Computed values

Crystal & Symmetry & observed & Functional & Remark & Result \\
\hline
C$_6$H$_4$BF$_3$N$_2$Se & P-1 & - & r²SCAN+rVV10 & - & gap slope with pressure -102 meV/GPa; theoretical gap slope with log volume 1.44 eV; theoretical least direct gap slope with log volume 1.14 eV; hydrostatic bulk modulus 14.1 GPa \\
Li2BeSiS4 & I-4 & - & r2SCAN & - & gap slope with pressure -56.5 meV/GPa; theoretical gap slope with log volume 3.06 eV; theoretical least direct gap slope with log volume 3.06 eV; hydrostatic bulk modulus 54.2 GPa \\
Eu2(C2O4)(HPO3)2·4H2O & P-1 & - & r2SCAN & - & gap slope with pressure 46.5 meV/GPa; theoretical gap slope with log volume -1.64 eV; theoretical least direct gap slope with log volume -1.64 eV; log moment slope with log volume 0.09; hydrostatic bulk modulus 35.2 GPa \\
AgSbSr & P6$_3$/mmc & - & r²SCAN+rVV10 & - & gap slope with pressure -34.9 meV/GPa; theoretical gap slope with log volume 1.59 eV; hydrostatic bulk modulus 45.4 GPa \\
orthorhombic perovskite F$_3$KMn & Pnma & F3KMn (perovskite, Pm-3m): bulk modulus 64.89 GPa (single crystal, 298 K, adiabatic, ultrasonic pulse) & r²SCAN+U & - & gap slope with pressure 5.3 meV/GPa; theoretical gap slope with log volume -0.35 eV; theoretical least direct gap slope with log volume -0.65 eV; log moment slope with log volume 0.06; hydrostatic bulk modulus 66.6 GPa \\
BaFe$_2$O$_5$Sm & P4/mmm & - & r²SCAN+U & 4f levels left out; 4f moments left out & gap slope with pressure 29.0 meV/GPa; theoretical gap slope with log volume -4.10 eV; theoretical least direct gap slope with log volume -4.56 eV; log moment slope with log volume 0.06; hydrostatic bulk modulus 141 GPa \\
AuScO3 & Cmmm & - & r2SCAN & - & gap slope with pressure -2.7 meV/GPa; theoretical gap slope with log volume 0.41 eV; theoretical least direct gap slope with log volume 0.18 eV; hydrostatic bulk modulus 154 GPa \\
C$_{15}$H$_9$BrN$_2$O & P-1 & - & r²SCAN+rVV10 & - & gap slope with pressure -120 meV/GPa; theoretical gap slope with log volume 1.36 eV; theoretical least direct gap slope with log volume 1.12 eV; hydrostatic bulk modulus 11.3 GPa \\